Simulation summary

| crystal | space group | case | measured | functional | result |
|---|---|---|---|---|---|
| rhombohedral Bi2Se3 | R-3m | - | density = 7.5 g/cm³ (hexagonal, 298 K) | optB86b-vdW | D_calc 7.50 g cm⁻³; signed distance to the hull of all other phases (positive above) -69 meV/atom |
| L21 Ni2CuSn | - | - | - | DFT-r2SCAN | D_calc 9.61 g cm⁻³; signed distance to the hull of all other phases (positive above) 39 meV/atom; E_coh 4.21 eV atom⁻¹; total density of states (TDOS) at EF 0.51 per eV per atom |
| cubic V6NiGe | Pm-3, No. 200 | - | - | DFT-r2SCAN | D_calc 7.03 g cm⁻³; signed distance to the hull of all other phases (positive above) 32 meV/atom; E_coh 4.82 eV atom⁻¹; total density of states (TDOS) at EF 1.00 per eV per atom |
| rhombohedral Hf4NbC5 | R-3m, No. 166 | - | - | DFT-r2SCAN | D_calc 11.78 g cm⁻³; signed distance to the hull of all other phases (positive above) 7 meV/atom; E_coh 8.00 eV atom⁻¹; total density of states (TDOS) at EF 0.21 per eV per atom |
| Y11FeF36 | P1 | - | - | DFT-r2SCAN | D_calc 5.22 g cm⁻³; signed distance to the hull of all other phases (positive above) 53 meV/atom; E_coh 5.98 eV atom⁻¹ |
| tetragonal Nb2Te | P4/nmm, No. 129 | - | - | optB86b-vdW | D_calc 8.09 g cm⁻³; signed distance to the hull of all other phases (positive above) 8 meV/atom; total density of states (TDOS) at EF 0.85 per eV per atom |
| hexagonal SrGaGe | P63/mmc, No. 194 | - | - | r2SCAN+rVV10 | D_calc 5.19 g cm⁻³; signed distance to the hull of all other phases (positive above) -12 meV/atom; E_coh 3.66 eV atom⁻¹; total density of states (TDOS) at EF 0.33 per eV per atom |
| tetragonal YMn2Ge2 | I4/mmm, No. 139 | spin-paired calculation | YMn2Ge2 (ThCr2Si2 type, I4/mmm): density = 6.63 g/cm³ (powder, 293 K, from lattice constants, neutron diffraction) | DFT-r2SCAN | D_calc 7.09 g cm⁻³; E_coh 3.83 eV atom⁻¹; total density of states (TDOS) at EF 1.234 per eV per atom |
| cubic Li2CdSb | Fm-3m, No. 225 | - | - | r2SCAN+rVV10 | D_calc 5.41 g cm⁻³; signed distance to the hull of all other phases (positive above) 102 meV/atom; E_coh 2.27 eV atom⁻¹; total density of states (TDOS) at EF 0.23 per eV per atom |
| fergusonite lutetium orthoniobate | - | - | - | r2SCAN+rVV10 | D_calc 7.79 g cm⁻³; signed distance to the hull of all other phases (positive above) -112 meV/atom; E_coh 7.24 eV atom⁻¹ |
| Ga4Bi3As | P-43m | - | - | r2SCAN+rVV10 | D_calc 7.00 g cm⁻³; signed distance to the hull of all other phases (positive above) 47 meV/atom; E_coh 2.92 eV atom⁻¹; total density of states (TDOS) at EF 0.03 per eV per atom |
| monoclinic Cu2ZnSiTeSe3 | Cm, No. 8 | - | - | DFT-r2SCAN | D_calc 5.42 g cm⁻³; signed distance to the hull of all other phases (positive above) 30 meV/atom; E_coh 3.38 eV atom⁻¹ |
| rhombohedral Ce3MgIr8 | R3m, No. 160 | - | - | DFT-r2SCAN | D_calc 15.42 g cm⁻³; signed distance to the hull of all other phases (positive above) 3 meV/atom; E_coh 6.58 eV atom⁻¹; total density of states (TDOS) at EF 1.29 per eV per atom |
| Ag2SnTe2Se | Cmc21 | - | - | r2SCAN+rVV10 | D_calc 5.97 g cm⁻³; signed distance to the hull of all other phases (positive above) 58 meV/atom; E_coh 3.07 eV atom⁻¹ |
| monoclinic Ta5Ni | C2/m, No. 12 | - | - | DFT-r2SCAN | D_calc 15.82 g cm⁻³; signed distance to the hull of all other phases (positive above) 108 meV/atom; E_coh 7.43 eV atom⁻¹; total density of states (TDOS) at EF 0.80 per eV per atom |
| GeAs4S8 | F-43m | - | - | r2SCAN+rVV10 | D_calc 3.60 g cm⁻³; signed distance to the hull of all other phases (positive above) 78 meV/atom; E_coh 3.29 eV atom⁻¹ |
| rhombohedral SrHf4Se8 | R-3m, No. 166 | - | - | DFT-r2SCAN | D_calc 6.57 g cm⁻³; signed distance to the hull of all other phases (positive above) -7 meV/atom; E_coh 5.30 eV atom⁻¹; total density of states (TDOS) at EF 0.33 per eV per atom |
| orthorhombic Ba4Ir3O10 | Cmce, No. 64 | - | - | DFT-r2SCAN | D_calc 8.41 g cm⁻³; signed distance to the hull of all other phases (positive above) -7 meV/atom; E_coh 5.38 eV atom⁻¹; total density of states (TDOS) at EF 0.07 per eV per atom |
| Cu5Au4Ga | P-1 | - | - | DFT-r2SCAN | D_calc 13.64 g cm⁻³; signed distance to the hull of all other phases (positive above) 21 meV/atom; E_coh 3.64 eV atom⁻¹; total density of states (TDOS) at EF 0.29 per eV per atom |
| triclinic Te17Se12 | P1, No. 1 | - | - | r2SCAN+rVV10 | D_calc 5.14 g cm⁻³; signed distance to the hull of all other phases (positive above) 124 meV/atom; E_coh 2.48 eV atom⁻¹ |
| Sb3O4F | P2/c | - | - | r2SCAN+rVV10 | D_calc 5.85 g cm⁻³; signed distance to the hull of all other phases (positive above) 9 meV/atom; E_coh 4.21 eV atom⁻¹ |
| monoclinic CsSmW2O8 | C2/c, No. 15 | - | - | DFT-r2SCAN | D_calc 7.64 g cm⁻³; signed distance to the hull of all other phases (positive above) -23 meV/atom |
| Ga(NH3)3F3 | P21/c | - | - | r2SCAN+rVV10 | D_calc 2.41 g cm⁻³; signed distance to the hull of all other phases (positive above) -27 meV/atom; E_coh 3.68 eV atom⁻¹ |
| orthorhombic Ca3MgO4 | Cmmm, No. 65 | - | - | DFT-r2SCAN | D_calc 3.41 g cm⁻³; signed distance to the hull of all other phases (positive above) 85 meV/atom; E_coh 5.49 eV atom⁻¹ |